complex of one oxygen vacancy and 2 hydrogen atoms near the interface of orthorhombic-phase HfO$_2$(100) on amorphous SiO$_2$, within orthorhombic-phase HfO$_2$ at a distance of 0.3 Å from interface 1 by r²SCAN (remark: one site in one model; not checked against measurements) -> binding energy (positive if bound) relative to 2 separate atoms of interstitial H 6.4 Å into the amorphous SiO2 (Fermi level at the CBM of orthorhombic HfO2) -0.32 eV